{"formula": "stibnite Sb2S3", "sg": "Pnma", "case": "Bi on S's site, on the 4c site with 3 Sb neighbours at a mean 2.75 Å", "xc": "r2SCAN+rVV10", "distance from the Bi atom to its nearest neighbour, S (charge +1) [Å]": 2.63, "displacement of the Bi atom from the lattice site (charge +1) [Å]": 0.70, "distance from the Bi atom to its nearest neighbour, Sb (charge -1) [Å]": 2.90, "displacement of the Bi atom from the lattice site (charge -1) [Å]": 0.28}